- Na3NiRh3S8 in R-3m: r2SCAN meta-GGA CBM effective mass 0.72 m0
- ThTiO4 in I41/amd: r2SCAN meta-GGA CBM effective mass 2.00 m0
- KAg2NbBr8 in P-1: r2SCAN+rVV10 CBM effective mass 0.87 m0
- CuTiF6 in C2/c: r2SCAN meta-GGA CBM effective mass 20.00 m0
- BaH2Cl4 in Fddd: r2SCAN+rVV10 CBM effective mass 0.83 m0
- TlAuH2F8 in P-1: r2SCAN+rVV10 CBM effective mass 0.68 m0
- Rb2Na2BaSb2 in R-3m: r2SCAN+rVV10 CBM effective mass 0.18 m0
- (NH4)2Si(NH3)S3·2NH3 in P-1: r2SCAN+rVV10 CBM effective mass 0.42 m0